DFT results

Within r2SCAN meta-GGA, Y2HfCo2 (Immm) is found to have a bulk modulus K of 77 GPa.

trigonal BiScIrO6 (P-31c, #163) was studied in r²SCAN shifted to the HSE06 gap, where its calculated offset of the absorption onset above the band gap equals 0.13 eV, its direct absorption onset at α = 10 μm⁻¹ equals 1.03 eV, its direct contribution to the absorption coefficient at 589 nm equals 28 per μm and its limiting efficiency of a 0.5-micrometre-thick solar cell based on the direct absorption spectrum equals 17.1 %.